Calculated properties

* triclinic intermetallic Mn3Fe6Ni4Pd2 (#2), lattice parameters set to Mn3Fe6Co2Ni4 values: GGA-PBEsol (remark: doubtful) magnetization M 0.5 μB/atom
* orthorhombic osmium chloride OsCl4 (#65): BEEF-vdW magnetization M 0.0 μB/atom